Simulation summary

When BCoRe (space group Pnma) is calculated with GGA-PBEsol (remark: not checked against measurements; the lattice has imaginary phonons at 295 K in one or more functionals), the ballistic conductance per unit area across the (111) plane is 0.626 ×10¹⁵ S/m² and the ballistic conductance per area, mean over all planes is 0.531 ×10¹⁵ S/m².

We ran LAK on AlLuSi (space group Cmcm) (remark: not checked against measurements) and found that its ballistic conductance per unit area across the (001) plane is 0.371 ×10¹⁵ S/m², its ballistic conductance per unit area across the (100) plane is 0.531 ×10¹⁵ S/m², its ballistic conductance per unit area across the (010) plane is 0.288 ×10¹⁵ S/m², its ballistic conductance per unit area across the (110) plane is 0.504 ×10¹⁵ S/m², its ballistic conductance per unit area across the (101) plane is 0.474 ×10¹⁵ S/m² and its ballistic conductance per unit area across the (011) plane is 0.363 ×10¹⁵ S/m².